Compound & Space group & Case & Theory & Remark & Substitution energy [eV] \\
\hline
trigonal TiSnS$_{3}$Se & No. 156 & zirconium replacing titanium (Zr$_\text{Ti}$) (next to 3 S and 3 Se), 1 in every 6 substituted & rev-vdW-DF2 & doubtful: it includes the strain energy of another functional's geometry & -0.81 \\
hexagonal YSc$_{3}$B$_{8}$ & No. 191 & sulfur replacing boron (S$_\text{B}$) (site 1 of 2), 1 in every 16 substituted & r2SCAN & doubtful & 0.41 \\
trigonal Al$_{3}$BAs$_{4}$ & No. 156 & oxygen replacing arsenic (O$_\text{As}$) (site 4 of 4), 1 in every 16 substituted & r2SCAN & doubtful & -1.45 \\
trigonal LiTi$_{3}$S$_{6}$ & No. 164 & vanadium replacing titanium (site 1 of 2), 1 in every 12 substituted & PBE+D3(BJ) & - & 1.47 \\
monoclinic ZrAl$_{3}$ & No. 12 & germanium replacing aluminum (Ge$_\text{Al}$) (site 3 of 3), 1 in every 24 substituted & r2SCAN & - & 0.26 \\
orthorhombic Ag$_{11}$CuSn$_{4}$ & No. 42 & arsenic replacing tin (As$_\text{Sn}$) (site 1 of 2), 1 in every 8 substituted & PBE & - & 0.40 \\
triclinic AlCu & No. 2 & lead replacing aluminum (Pb$_\text{Al}$) (next to 5 Al and 6 Cu), 1 in every 15 substituted & PET-MAD-S 1.6 (machine-learned potential) & - & 1.55 \\
rhombohedral MgAl$_{2}$O$_{4}$ & No. 160 & silicon replacing aluminum (Si$_\text{Al}$) (4-fold site), 1 in every 8 substituted & r2SCAN & doubtful: it includes the strain energy of another functional's geometry & 4.30 \\
rhombohedral InAlPSb & No. 160 & selenium replacing antimony (Se$_\text{Sb}$), 1 in every 7 substituted & PET-OMAD-S (machine-learned potential) & - & -1.24 \\
TiTaSi4 & P-1 & Ge substituting for Si (next to 4 Si, 3 Ta and 1 Ti), 1 in 24 & r2SCAN & doubtful: it includes the strain energy of another functional's geometry & 0.47 \\
cubic ZnCd$_{3}$O$_{4}$ & No. 215 & indium replacing zinc (In$_\text{Zn}$), 1 in every 4 substituted & r2SCAN+D4 & doubtful: it includes the strain energy of another functional's geometry & -0.47 \\
InGaAl2Sb4 & P1 & Pb substituting for In, 1 in 4 & PBEsol & doubtful & 0.92 \\
4H-ZnS & P63mc & Au substituting for Zn (site 1 of 2), 1 in 16 & PBEsol & doubtful: it includes the strain energy of another functional's geometry & 2.62 \\
CSi3 & R3m & P substituting for Si (next to 3 C), 1 in 21 & PBE & - & 1.03 \\
tetragonal Ti$_{2}$NbN$_{3}$ & No. 139 & bismuth replacing niobium (Bi$_\text{Nb}$), 1 in every 5 substituted & MACE-MPA-0 (machine-learned potential) & - & 6.86 \\
monoclinic Au$_{2}$P$_{3}$ & No. 12 & cadmium replacing gold (Cd$_\text{Au}$) (2-fold site), 1 in every 12 substituted & r2SCAN & - & 0.63 \\
Sc2Ge2Te5 & P-3m1 & Sb substituting for Te (next to 3 Sc), 1 in 20 & rev-vdW-DF2 & - & 1.95 \\
α-ThSi2-type LaSi2 & I41/amd & In substituting for Si, 1 in 20 & PBE+D3(BJ) & doubtful: it includes the strain energy of another functional's geometry & 0.69 \\
trigonal InGa$_{3}$Se$_{4}$ & No. 156 & cadmium replacing indium (Cd$_\text{In}$) (site 2 of 2), 1 in every 6 substituted & PBE+D3(BJ) & - & 0.84 \\
CdMgTe2 & P3m1 & Br substituting for Te (next to 1 Cd and 3 Mg), 1 in 18 & MACE-MPA-0 (machine-learned potential) & - & -0.19 \\
CdHgSeTe & R3m & In substituting for Cd, 1 in 7 & LDA & - & 0.55 \\
triclinic Bi$_{3}$SbTe$_{6}$ & No. 1 & phosphorus replacing tellurium (P$_\text{Te}$) (site 1 of 6), 1 in every 18 substituted & PET-OMat-S+D3(BJ) (machine-learned potential) & - & 1.04 \\
orthorhombic HfTiN & No. 65 & zirconium replacing hafnium (Zr$_\text{Hf}$), 1 in every 8 substituted & r2SCAN & doubtful: it includes the strain energy of another functional's geometry & 0.08 \\
Ge2SiN4 & Cc & Ga substituting for Ge (site 1 of 2), 1 in 8 & PBEsol & - & 0.79 \\